Q: What does transition-state theory on optB88-vdW//r2SCAN+rVV10 (no better than guessing on published processes) give for the initial uptake of bis(ethylcyclopentadienyl)ruthenium after the inhibitor acetic acid (100 Pa; a full layer wherever it stays) on TiN(111), with a full layer of O in the places of the next N, and H on one O in three versus methylated amorphous SiO2 (a model of SiOCH), with 2.8 Si-CH3 and 1.4 OH per nm² (p_precursor = 10 Pa) (remark: r2SCAN+rVV10 missed its lab check on sticking probabilities; first steps on ideal surfaces, not a film's selectivity; one patch of a glass that a learned potential made; the slab may have a lower form; this approach missed its lab check on selectivity; uptake on oxidised TiN is rough)?
A: The decades of uptake selectivity, oxidised TiN over SiOCH, at 250 °C is 9.1 and the decades of uptake selectivity, oxidised TiN over SiOCH, at 350 °C is 6.8.